Simulation summary

[HSE06] Fe4Co intermetallic (space group Fmmm, No. 69), (010) facet, 7.9 Å film: N(E) within ~0.2 eV of EF = 0.341 states/eV per atom, spin polarization around the Fermi energy = -41.28 %, maximum local spin moment = 3.160 Bohr magnetons
[PBEsol] Fe4CoSi (iron cobalt silicide), thin film exposing the (101) face, about 11 Å thick (on the ordered crystal's own axes), with Mn for the outermost Fe: N(E) within ~0.2 eV of EF = 0.822 states/eV per atom, spin polarization around the Fermi energy = -1.22 %, maximum local spin moment = 3.608 Bohr magnetons